Simulation summary

(101) surface of α-cristobalite SiO2 with 4.9 Q³ silanols/nm², band of the Hf-O stretch of O bonded to Hf and Zn (mixed with the Zn-O stretch of O bonded to Hf and Zn; Si-O stretch of OH bonded to Si; one mode per cell) at the reacting site after the step Zn-O-H* + HfCl4 → Zn-O-HfCl3* + HCl (earlier: ZnMe2 binds at O-H and loses Me as CH4, then H2O replaces the grafted group's Me with OH, releasing CH4), 1.6 nm² cell
functional: DFT-PBEsol
remark: the product may have lower forms
mean length of the stretching bonds: 1.856 Å